MgGa2SiN4 (I-42m); G0W0+BSE; n_BSE(589 nm) 2.264